Computed values

C on N's site next to C on Si's site in beta-Si3N4 (space group P63/m) (charge +2, spin 1/2, on the N site with 3 Si at a mean 1.73 Å, about Cs symmetry, nucleus: N with 3 Si at 1.73 to 1.76 Å, 3.04 Å from the atom with the most spin, mean of 2 alike) was studied in r2SCAN on HSE06 geometries, where its ¹⁴N nuclear quadrupole coupling constant equals -1.93 MHz and its ∫(ρ↑ − ρ↓) dV over the atom's Voronoi cell equals 0.021 electrons.